Simulation summary

In4SeS (#166) by TASK → DOS within ~0.4 eV of E_F 0.265 states/eV per atom
vanadium tin selenide (VSn3Se8) (#164) by PBEsol+SOC → DOS within ~0.4 eV of E_F 0.547 states/eV per atom, largest atomic spin magnetic moment 1.226 μ_B, max. abs. orbital moment on a single atom 0.020 μ_B
cesium uranium titanium telluride (CsUTiTe5) (#51), +2.4% biaxial strain parallel to (001) by GGA-PBEsol → DOS within ~0.4 eV of E_F 0.928 states/eV per atom, spin polarization near the Fermi level 62.50 %, largest atomic spin magnetic moment 1.761 μ_B, mean in-plane stress (negative in compression) 1.358 GPa
Y-Sc-Zn-Al compound Y2ScZn6Al6 (#69), uniaxial strain ∥ [001]: -2.4% by r²SCAN → DOS within ~0.4 eV of E_F 0.252 states/eV per atom, E(ε) − E(0) 5.339 meV per atom, uniaxial normal stress (compression negative) -4.116 GPa
vanadium molybdenum boride (VMo3B4) (#6) by r2SCAN+SOC → DOS within ~0.4 eV of E_F 0.476 states/eV per atom
barium niobium oxide (BaNb5O8) (#83), +0.75% biaxial strain parallel to (001) by HSE → DOS within ~0.4 eV of E_F 0.128 states/eV per atom, E(ε) − E(0) 1.881 meV per atom, mean in-plane stress (negative in compression) 2.983 GPa
MgCdSc3Ag (I4/mmm), +2% biaxial strain in the (110) plane by TM → DOS within ~0.4 eV of E_F 0.993 states/eV per atom
MgHg2Hf3Ti3Ag3 (Cmm2), +1% uniaxial strain along [010] by optB86b-vdW → DOS within ~0.4 eV of E_F 0.655 states/eV per atom
magnesium cobalt vanadium oxide (MgCo3V4O12) (#204) by r²SCAN (remark: doubtful) → DOS within ~0.4 eV of E_F 0.530 states/eV per atom, spin polarization near the Fermi level 65.44 %
hafnium platinum germanide (HfPt6Ge6) (#191), using the HfCo6Ge6 cell parameters by LDA (remark: doubtful) → DOS within ~0.4 eV of E_F 0.406 states/eV per atom
MgMn2O4 (R3m) by r²SCAN (remark: not the ground state) → DOS within ~0.4 eV of E_F 0.255 states/eV per atom, spin polarization near the Fermi level 99.94 %, largest atomic spin magnetic moment 4.352 μ_B
Ta-Nb compound TaNb (#141) by MS1 → DOS within ~0.4 eV of E_F 1.358 states/eV per atom